Calculated properties

crystal, space group, case, functional, work function [eV]
Y2Cu2Zn, Immm, (013) surface, r2SCAN, 3.35